Simulation summary

| Crystal | Symmetry | System | Functional | Remark | Result |
|---|---|---|---|---|---|
| GaN | - | complex formed by interstitial nitrogen and interstitial nitrogen (Nᵢ–Nᵢ), in its lowest form at each charge | HSE06 | not checked against measurements | lowest eigenvalue of the elastic dipole tensor in charge state +1, with the Fermi level at the VBM (positive for lattice expansion) 9.1 eV; middle eigenvalue of the elastic dipole tensor, charge state +1, EF at the valence band maximum (positive for lattice expansion) 19.7 eV; P1 in the +1 charge state for EF = Ev (elastic dipole principal values ordered P1 ≥ P2 ≥ P3, positive for dilatation of the crystal) 44.3 eV |
| monoclinic ZrO2 | P21/c | F on O's site, in its lowest form at each charge | DD-r2SCAN | the supercell may bias an open shell's anisotropy; not checked against measurements | lowest eigenvalue of the elastic dipole tensor in charge state 0 (positive for lattice expansion) 0.7 eV; intermediate eigenvalue of the elastic dipole tensor in charge state 0 (positive for lattice expansion) 1.5 eV; largest eigenvalue of the defect force-dipole tensor at charge 0 (positive when the defect expands the lattice) 4.8 eV |
| 4H-SiC | - | substitutional ruthenium impurity at the silicon site (Ru_{Si}), in its lowest form at each charge | HSE06 | not checked against measurements | lowest eigenvalue of the elastic dipole tensor in charge state 0 (positive for lattice expansion) 7.2 eV; intermediate eigenvalue of the elastic dipole tensor in charge state 0 (positive for lattice expansion) 7.2 eV; largest eigenvalue of the defect force-dipole tensor at charge 0 (positive when the defect expands the lattice) 7.5 eV |
| bixbyite In2O3 | Ia-3 | Br on O's site, in its lowest form at each charge | HSE06 | not checked against measurements | lowest eigenvalue of the elastic dipole tensor in charge state +1, with the Fermi level at the VBM (positive for lattice expansion) 12.2 eV; middle eigenvalue of the elastic dipole tensor, charge state +1, EF at the valence band maximum (positive for lattice expansion) 15.4 eV; P1 in the +1 charge state for EF = Ev (elastic dipole principal values ordered P1 ≥ P2 ≥ P3, positive for dilatation of the crystal) 24.6 eV |